Simulation summary

zinc-blende InP (F-43m), Pt on In's site, charge +1, spin 1, about Cs symmetry, nucleus: In with 4 P at 2.55 to 2.60 Å, 4.15 Å from the atom with the most spin, mean of 2 alike | DD-PBE0 on HSE06 geometries (remark: the ground state is unsure; the isotropic part lacks core polarization) | Fermi contact hyperfine parameter a of ¹¹⁵In: 25.0 MHz | anisotropic ¹¹⁵In hyperfine interaction constant b (A∥ = a + 2b): 4.74 MHz